Crystal & Symmetry & Method & Result \\
\hline
ordered Rb0.6K0.4I & Immm, orthorhombic & DFT (r2SCAN) & ΔE_f -1.78 eV/atom \\
Ag2SrCdCl6 & R3 & hybrid DFT (HSE06) & theoretical density 3.930 g/cm3; mean NN distance 2.674 Å; unit-cell edge length a 6.990 Å; lattice parameter c 18.83 Å; ⟨d_NN⟩ (Sr site, 6-fold coordination) 2.900 Å \\